DFT results

| crystal | symmetry | case | theory | mean atomic volume [A^3/atom] |
|---|---|---|---|---|
| IrPtSi4 | R-3m | at 2 GPa | PBEsol | 15.4 |
| Si2GeSn | P3m1 | (11-20)-plane biaxial strain: +1.6% | r2SCAN | 24.4 |
| RhPd | R-3m | (0001)-plane biaxial strain: +1.5% | PBEsol | 14.3 |
| Pt2CuAl6 | I4/mmm | - | r2SCAN+SOC | 16.7 |